Boltzmann equation in r2SCAN gives Cs3WO3N (space group P212121) (temperature: 300) an average frequency-normalised phonon broadening at room temperature at the r2SCAN level of 23.4 %.

DFT-r2SCAN predicts that ordered KTa0.5Nb0.5O3 (space group R3m) has a V/N of 12.8 Å³ per atom.

DFT-r2SCAN predicts that PaTiU (space group P-3m1) has a ρ(300 K) of 40.3 micro-ohm cm.

DFT-r2SCAN gives the (11-20) face of B6CdO13Zn3 (space group R3m) an E_surf of 1.16 J/m^2.

vdW-DF-cx predicts that F2Sb (space group P-3) has a density ρ of 3.89 g/cc, an energy relative to competing phases of 280 meV atom⁻¹ and a DOS at EF of 0.01 per eV per atom.

derived from AMSET without the carriers' screening of phonons (r2SCAN's bands fitted to HSE06's, with spin-orbit coupling), and from the phonons' Boltzmann equation (r2SCAN+rVV10) predicts that GeSbScTe4 (space group Pnma) (temperature: 300) has a peak p-type ZT at 900 K with the lattice thermal conductivity scaled from 300 K of 1.10.

DFT-HSE06 predicts that Al7GeSb7SiSn2 (space group P3m1) (temperature: 300) has a HSE06 κph(300 K) along the crystallographic c axis from the Peierls–Boltzmann equation of 30.65 W/mK.

DFT-r2SCAN gives the (001) face of AsCoK (space group P4/nmm) an E_surf of 0.15 J/m^2.